HSE06 gives orthorhombic ZnCd2SSe2 (space group Cmc2_1, no. 36) a formation energy of -0.8 eV/atom. r²SCAN-L gives Ti on the vanadium site in hexagonal WV2B6 (space group P6/mmm, no. 191) (sublattice concentration 1/6) a density of states within about 0.4 eV of the Fermi level of 0.433 states/eV per atom. LDA predicts that tetragonal Zn3GeSb4 (space group I-42m, no. 121) has a density of states within about 0.4 eV of the Fermi level of 0.468 states/eV per atom. vdW-DF2 gives cubic In2Y6CO (space group Fm-3m, no. 225) a density of states within about 0.4 eV of the Fermi level of 0.424 states/eV per atom. r2SCAN gives HfZrO (space group P3m1) a density of states within about 0.2 eV of the Fermi level of 0.241 states/eV per atom and a mean Fermi velocity of 6.418 10⁵ m/s. rVV10 gives Zn on the Ge site in α-germanium selenide (sublattice concentration 1/16) a substitution energy of -0.2 eV. HSE06 gives cubic Sn2Rh (space group Fm-3m, no. 225) (remark: doubtful: it includes the strain energy of another functional's geometry) a formation energy of -0.5 eV/atom. r2SCAN gives the (11-20) surface plane of trigonal Ni2PdCo3 (space group P3m1, no. 156) (d_slab = 3.8 Å) a work function of 4.4 eV. optB86b-vdW gives the (110) surface plane of tetragonal ZnCo2Ge (space group P4/mmm, no. 123) (d_slab = 8.0 Å) a density of states within about 0.2 eV of the Fermi level of 0.843 states/eV per atom. mBEEF gives monoclinic In2TlRbI2Cl2 (space group P2/m, no. 10) (remark: doubtful: the cell and its end members may not have kept one structure) an energy of mixing from RbTlIn2I4 and RbTlIn2Cl4 in the P2/m structure of 46.49 meV/atom. PBEsol predicts that the (11-20) surface of Sc4C2F (space group R-3m) (6.6 Å film) has a density of states within about 0.2 eV of the Fermi level of 0.670 states/eV per atom. r²SCAN+rVV10 gives Ni substituting for Ag (5-fold site) in Ag2HPO4 (space group P3112) (1 in 6) (remark: doubtful: the moment doesn't fit the electron count, so bands are partly filled on this k-mesh) a net spin moment of the cell of 1.875 μB and a largest spin moment on one atom of 1.649 μB. HSE06 predicts that triclinic SnVSe4 (space group P-1, no. 2) has a net magnetic moment of 0.2 μB/atom. SevenNet-l3i5 (machine-learned potential) gives trigonal Al3CuAg (space group P-3m1, no. 164) (remark: without LO-TO splitting) a highest zone-center phonon frequency of 311 cm-1. PBEsol predicts that S on the Cl site in a sheet of CoO8Cl2 (sublattice concentration 1/6) (remark: doubtful) has a calculated widest gap near the Fermi level of 1.000 eV. r2SCAN predicts that a neutral Cu vacancy (next to 8 Al and 3 Ru) in RuCoCu2Al6 (space group P3m1) (40-atom cell, from the pure elements) has a formation energy of 1.6 eV.